Simulation summary

With HSE06 on r2SCAN geometries, we obtain for a Ga atom (bonded to 4 O at 1.81 to 1.90 Å) in a-InGaZnO4 cooled at a rate of 270 × 10¹² K/s (sample 6, generated by quenching, no defect introduced) (remark: such values missed their lab check; a learned potential made the glass) a C_Q (e²qQ/h) of ⁷¹Ga of -12.7 MHz.